DFT results

[r²SCAN+rVV10] Ni2Co3RuTa2 (Cmmm): net magnetic moment = 0.33 μB/atom
[HSE06+D3(BJ)] VWNbTaS8 (Pmm2) (remark: doubtful): net magnetic moment = 0.21 μB/atom